First-principles data

compound  symmetry  functional  calculated band gap E$_g$ [eV]
CdPb$_4$Te$_5$  R$\bar{3}$m  TASK  1.0